Simulation summary

At the DFT (r2SCAN) level, BaTiN2 (space group P4/nmm) shows a volume of 16.0 Å³/atom.

At the DFT (r2SCAN) level, RhRuW2B2 (space group Amm2) shows a volume of 11.6 Å³/atom.

According to DFT (r2SCAN), CuMnAs (space group Pnma) has a volume of 15.2 Å³/atom.

At the r2SCAN+U level, Fe5Te2O12 (space group P-1) shows a volume of 11.1 Å³/atom.